Q: What does r²SCAN give for Pd8 Y1 Zn2 (space group C2/m)?
A: The ε′(633 nm) is -3.9 and the ε_2 at 633 nm is 23.

Task: estimate the r2SCAN+rVV10 shifted to the HSE06 gap result for C24H20BrNO3 (space group P1).
Answer: refractive index extrapolated to infinite wavelength 1.74, optical dielectric constant 3.04, optical constant n at 589 nm 1.78, Δn(λ → ∞) 0.130, birefringence at a wavelength of 589 nm 0.147 and Abbe number (ν_d) 27